Simulation summary

## monoclinic Hf$_{2}$ZrTiO$_{8}$ (space group Pm, no. 6), +3% biaxial strain in (001), no Poisson relaxation
DFT (PBEsol) results
theoretical E$_{g}$ (direct): 2.924 eV